Calculated properties

Formula; System; Method; Remark; Quadrupole coupling C_Q of ¹⁷O [MHz]
a-InGaZnO4 (low density, 5.53 g/cc); "O atom (bonded to 3 In; 3.74 Å from the defect) at interstitial H (charge -1; as a hydroxyl; nearest metals Zn at 2.3 Å, In at 2.5 Å, In at 2.6 Å, In at 3.0 Å and Ga at 3.5 Å)"; HSE06 on r2SCAN geometries; "such values missed their lab check; a learned potential made the glass; metals trap two of the electrons, and in HSE06 such forms are almost never as stable as charge +1; includes a lasting rearrangement of the glass"; 4.89